Simulation summary

HSE06 predicts that an O vacancy near the interface of SiO2 on both polar faces of 4H-SiC (3.5 Å into the amorphous SiO2 from interface 1, the Si face, (0001), of 4H-SiC against SiO2, total charge 0, reaction: Si-Si + HF → Si-F + H-Si) (remark: one path at one site in one model; only one step of a longer route, starting from an intermediate; not checked against measurements) has an energy of the initial state relative to the neutral site alone and HF in the gas of 0.40 eV, an energy of the transition state relative to the neutral site alone and HF in the gas of 1.23 eV and an energy of the final state relative to the neutral site alone and HF in the gas of -2.15 eV.
RPBE gives a regular Hf-O bond near the interface of orthorhombic HfO2(100) on amorphous SiO2 (0.6 Å into the orthorhombic HfO2 from interface 1, total charge 0, reaction: Hf-O + HF → Hf-F + H-O) (remark: one path at one site in one model; not checked against measurements) an energy of the initial state relative to the neutral site alone and HF in the gas of 0.09 eV, an energy of the transition state relative to the neutral site alone and HF in the gas of 0.66 eV and an energy of the final state relative to the neutral site alone and HF in the gas of 0.39 eV.